With PBEsol + spin-orbit coupling + Landauer transport, we obtain for Cl in fcc Ir (at the Σ3 (112)[1-10] STGB) (solute in place of Ir, solute density per area 1.38 nm⁻²) (remark: the same calculation in r2SCAN missed its lab check on pure metals' clean boundaries; may not be converged) an added area-specific resistance vs. the undoped boundary of 0.054 fΩ m², an ASR (area-specific resistance) of 0.656 fΩ m², a mean electron reflectivity of 55.5 % and an area-normalized Landauer conductance of 0.8463 ×10¹⁵ S/m².
Calculations on the reaction RhCl(CO)2* + SiCl3* → Rh(CO)2* + SiCl4* on Si-terminated MnP-type RhSi(011) (axes b < a < c) with optB88-vdW//rev-vdW-DF2 (remark: the same calculation in rev-vdW-DF2 missed its lab check; the path may rise further; only an estimate, as no saddle converged; the top lies below the separated reactants or products) yield a ΔE‡ from the separately adsorbed reactants of 0.50 eV.
With DFT-r2SCAN, we obtain for Ca/Hf co-doped rocksalt AlN with 12.5% Ca and 12.5% Hf on the cation sites (cell and ions relaxed to zero stress, single Al36Ca6Hf6N48 SQS cell) (remark: not checked against measurements) a cell parameter a of 4.247 Å.
Calculations on AlH[MeC(NMe)2] on RhAl(110) with Al/Rh termination (Me-amd: N,N'-dimethylacetamidinate) with RPBE//rev-vdW-DF2 (remark: the same calculation in rev-vdW-DF2 missed its lab check) yield an energy of formation from Al(s), CH4(g), NH3(g) and H2(g) of 2.78 eV.
With r2SCAN+rVV10, we obtain for polar orthorhombic (Pca21) ZrO2 with In on 6.25% of the cation sites and compensating vacancies on 1.56% of the O sites (stress-free, one quasi-random Zr30In2O63 cell) an average clamped static dielectric constant of 24.6, a clamped static relative permittivity along a (long axis) of 20.8, a b-axis static k value at fixed strain of 25.8 and a polar-axis (c) static dielectric constant, strain-clamped of 27.3.
Calculations on Si_Ni–Ni_i defect pair in NiSi [Pnma, No. 62] (lowest-energy structure identified) with r2SCAN + dilute-defect thermodynamics with r2SCAN vibrations (remark: not checked against measurements) yield a log10 of the equilibrium defect concentration per lattice site at 400 °C in the stoichiometric crystal of -18.5, a lg cd at thermal equilibrium, 400 °C, +0.2 at.% Ni off stoichiometry, cd per lattice site of -23.8 and a lg cd at thermal equilibrium, 400 °C, +0.2 at.% Si off stoichiometry, cd per lattice site of -12.2.
Calculations on the initial uptake of (tert-butyl)phosphine with no inhibitor on Si(110), with one H on each top Si atom versus amorphous SiO2 with 4.1 OH per nm² (at 10 Pa precursor) with transition-state theory on ωB97M-V//r2SCAN+rVV10 (no better than guessing on published processes) (remark: r2SCAN+rVV10 missed its lab check on sticking probabilities; first steps on ideal surfaces, not a film's selectivity; one patch of a glass that a learned potential made; the limits are for a further step that takes 1 s or no time; the slab has a lower form; this approach missed its lab check on selectivity; uptake on SiO2 may be too low) yield a lower limit of log10 of the uptake rate on H-terminated Si(110) over that on SiO2 (400 °C) of 2.5, a lower limit of log10 of the uptake rate on H-terminated Si(110) over that on SiO2 (500 °C) of 1.4, a lower limit of log10 of the uptake rate on H-terminated Si(110) over that on SiO2 (600 °C) of 1.4, a upper limit of log10 of the uptake rate on H-terminated Si(110) over that on SiO2 (400 °C) of 6.3, a upper limit of log10 of the uptake rate on H-terminated Si(110) over that on SiO2 (500 °C) of 5.6 and a upper limit of log10 of the uptake rate on H-terminated Si(110) over that on SiO2 (600 °C) of 5.1.
Calculations on an In atom (bonded to 6 O at 2.11 to 2.29 Å) in amorphous phase of In-Ga-Zn-O with 1:2:1 cation stoichiometry (no defects, quench #2) with DFT-r2SCAN (remark: such values missed their lab check, which had only other elements; a learned potential made the glass) yield a ¹¹⁵In quadrupolar coupling constant C_Q of 190 MHz and an EFG asymmetry parameter η of 0.60.
With r2SCAN ΔSCF, we obtain for an O atom (of a hydroxyl; neighbours Ga at 1.84 Å (which has 4 O), Ga at 1.94 Å (3 O); H at 1.044 Å; 1.04 Å from the defect) at interstitial H (charge -1; as a hydroxyl; nearest metals Ga at 2.5 Å, Ga at 2.6 Å, Ga at 2.6 Å, Ga at 2.7 Å and Ga at 3.0 Å) in amorphous Ga2O3 (remark: a learned potential made the glass; metals trap two of the electrons, and in HSE06 such forms are almost never as stable as charge +1; without the cell's charged background, about 0.2 eV higher per unit of positive charge) a ΔBE(O 1s) relative to the O mean in the defect-free film of 0.33 eV.
Calculations on a Zn atom (bonded to 5 O at 1.93 to 2.48 Å) in In-Zn-O in the amorphous phase (In:Zn at. ratio 1:1) (no defects, quench #3) with HSE06 on r2SCAN geometries (remark: such values missed their lab check; a learned potential made the glass) yield an electric quadrupole interaction constant C_Q(⁶⁷Zn) of -23.3 MHz.
Calculations on interstitial Zr in monoclinic ZrO2 [P21/c] (charge -1, spin 1/2, about C1 symmetry, nucleus: Zr with 7 O at 2.14 to 2.31 Å and 1 Zr at 2.67 Å, with the most spin) with PBEsol on HSE06 geometries (remark: hardly checked against measurements for such a metal; much of the isotropic part may be the PAW potential's error; the isotropic part is numerically unsure by about 3 MHz; the orbital term is left out, and may be large; the isotropic part lacks core polarization) yield an isotropic component of the ⁹¹Zr hyperfine tensor of -9.89 MHz.
With PBE0-D3(BJ)//ωB97X-D3(BJ), we obtain for electron-impact ion-pair formation from gas-phase RuCl2Br giving RuCl2⁺ and Br⁻ (remark: not checked against measurements) a thermodynamic threshold energy at 0 K of 8.38 eV.
Calculations on Re_Ga in InGaZnO4 [P2/m, No. 10] (Ga and Zn ordered in rows, charge +3, spin 1/2, about Cs symmetry, nucleus: In with 6 O at 2.14 to 2.38 Å, 3.74 Å from the atom with the most spin) with DFT-HSE06 (remark: the isotropic part lacks core polarization) yield a smallest-magnitude principal value of the ¹¹⁵In hyperfine tensor of 15.6 MHz, a principal ¹¹⁵In hyperfine coupling constant of intermediate magnitude of 16.2 MHz and an A(¹¹⁵In) principal value (largest in magnitude) of 27.9 MHz.
With RPBE//rev-vdW-DF2, we obtain for the reaction MoOCl4(g) + 5 BH3(g) → Mo(s) + 4 BH2Cl(g) + BH2OH(g) + 2 H2(g) (remark: this method missed its lab check, putting depositions too far uphill) an electronic energy of reaction of -4.15 eV, a ΔG_rxn (200 °C, each gas at 1 bar) of -4.77 eV, a ΔG_rxn (300 °C, each gas at 1 bar) of -4.90 eV and a ΔG_rxn (400 °C, each gas at 1 bar) of -5.04 eV.
Calculations on monoclinic ZrO2, space group P21/c, doped with antimony (18.8% of cation sites) and containing 4.69% compensating oxygen vacancies (cell and ions relaxed to zero stress, single Zr26Sb6O61 SQS cell) with r2SCAN+rVV10 (remark: not checked against measurements) yield a shortest pseudocubic lattice parameter of 5.185 Å, a bpc (apc ≤ bpc ≤ cpc) of 5.218 Å and a longest cell edge in the pseudocubic setting of 5.413 Å.
With HSE06 on r2SCAN geometries (VASP), we obtain for selenium on an arsenic site at a coherent twin boundary (CTB) on (111) in GaAs [F-43m, No. 216] (rotation-type twin, total supercell charge +1) (remark: not checked against measurements; uncertain by about 0.005 eV from the potential step across the fault) a dopant segregation energy at the site closest to the fault plane, taken from the side of the polar fault with the lower dopant energy, negative values meaning segregation is favored of -0.022 eV.